Compound & System & Functional & Remark & Core-level N 1s binding energy (from the vacuum level of the adsorbate-free surface, calibrated to one measured line) [eV] & Core-level N 1s binding-energy shift (relative to the substrate's own line) [eV] \\
\hline
bare (0001)-oriented β-Si$_3$N$_4$ surface & N atom (bonded to N and O) of intact adsorbed N2O, coverage = 0.67/nm2 & PBEsol ΔSCF on r2SCAN+rVV10 geometries & its lab check passed, but had no case like this; the surface is metastable, as it has a lower form; less sure, as electrons probably drifted into a level that the hole pulls down & 406.66 & 3.85 \\